Computed values

antifluorite Li2O
functional: DFT-PBEsol
formation energy from the elements: -1.87 eV per atom
observed: formation enthalpy -599 kJ/mol (298 K)